HSE06-D3(BJ)//r²SCAN+rVV10 gives the reaction O-H* + Hf(NEtMe)4 → O-Hf(NEtMe)3* + HNEtMe (Hf(NEtMe)4 = tetrakis(ethylmethylamido)hafnium) on hydroxyl-covered (-111) face of monoclinic-phase HfO2 with 2.3 singly coordinated and 2.3 bridging OH species per nm² (A = 1.31 nm² per cell) (remark: not checked against measurements) a reaction energy before product desorption, relative to the separated reactants of -3.37 eV, a reaction energy from the separated reactants to the separated products of -2.89 eV, an energy of the separated products relative to the separated reactants, with surface annealing of -3.14 eV and an energy of desorption of the volatile product of 0.48 eV.

transition-state theory on optB88-vdW//r²SCAN+rVV10 predicts that the reaction Ru(tmm)(CO)3 → Ru(tmm)(CO)2* + CO* (Ru(tmm)(CO)3 = tricarbonyl(trimethylenemethane)ruthenium) at a full inhibitor layer of pinacolborane (bound by HBpin → HBpin*; 2.2 per nm²) on clean (100) surface of TiN (A = 1.78 nm², P = 10 Pa) (remark: not checked against measurements; from a constrained structure, not a true saddle; with estimated vibrations) has an Arrhenius parameter Ea for the rate constant from the adsorbed state at 250 °C of 1.17 eV, a log10 of the forward rate constant from the adsorbed state (s⁻¹) at 250 °C of 0.0, a log10(k_−1/s⁻¹) for the reverse step at 250 °C of 8.0 and a log10 of the forward rate per site in s⁻¹ at 250 °C, ignoring the reverse reaction of -9.5.

transition-state theory on r²SCAN+rVV10 predicts that the reaction HfI4 → HfI4* (between the inhibitors) at a full inhibitor layer of (dimethylamino)trimethylsilane (bound by SiMe3(NMe2) → SiC5H14N* + ½ H2; 2.0 per nm²) on bare (110) face of tungsten (A = 1.48 nm², P = 10 Pa) (remark: not checked against measurements; from a constrained structure, not a true saddle; other bonds change too; the inhibitors move aside, over an unknown barrier; the top may be a constrained point on the way into the layer; with estimated vibrations) has a log10(k_−1/s⁻¹) for the reverse step at 250 °C of -12.2.

transition-state theory on rev-vdW-DF2//r²SCAN+rVV10 predicts that the reaction Ru(tmm)(CO)3 → C7H5O3Ru* + H* (by C-H scission; Ru(tmm)(CO)3 = tricarbonyl(trimethylenemethane)ruthenium) at a full inhibitor layer of diethyl disulfide (bound by Et2S2 → 2 C2H5S*; 2.5 per nm²) on bare (0001) face of ruthenium (A = 1.57 nm², P = 10 Pa) (remark: not checked against measurements; an unconfirmed saddle; the inhibitors move aside, over an unknown barrier; with estimated vibrations) has a log10 of the forward rate constant from the adsorbed state (s⁻¹) at 250 °C of 2.9.

transition-state theory on ωB97M-V//r²SCAN+rVV10 gives the reaction Ru(tmm)(CO)3 → Ru(tmm)(CO)2* + CO (Ru(tmm)(CO)3 = tricarbonyl(trimethylenemethane)ruthenium) at a full inhibitor layer of bis(dimethylamino)dimethylsilane (bound by SiMe2(NMe2)2 + H* → SiC4H12N* + C2H7N; 0.7 per nm²) on SiOCH, modeled as methylated amorphous SiO2 with 2.8 Si-CH3 and 1.4 OH per nm² (A = 1.45 nm², P = 10 Pa) (remark: not checked against measurements; a spectator ligand has slipped on or left its metal; from a constrained structure, not a true saddle; one patch of a glass that a learned potential made; the constraint may raise the top; the slab may have a lower form; the true top may be higher; with estimated vibrations) a log10 of the site-normalised net rate (s⁻¹) at 150 °C, parallel reactions not considered of -20.3, a log10 of the site-normalised net rate (s⁻¹) at 250 °C, parallel reactions not considered of -16.5 and a log10 of the site-normalised net rate (s⁻¹) at 350 °C, parallel reactions not considered of -13.9.

r²SCAN+rVV10 gives the reaction [C5H4N]* + Ru(PhEt)(Et-chd) → [C5H4N]Ru(PhEt)* + Et-chd (Ru(PhEt)(Et-chd) = (1-ethyl-1,4-cyclohexadiene)(ethylbenzene)ruthenium) at a full inhibitor layer of pyridine (bound by pyridine → C5H4N* + ½ H2; 4.7 per nm²) on bare Cu(111) (1.48 nm² cell) (remark: not checked against measurements; a surface atom is drawn up, over an unknown barrier; from a constrained structure, not a true saddle) a saddle-point energy relative to the isolated reactants of 3.15 eV and an Ea from the adsorbed state of 3.86 eV.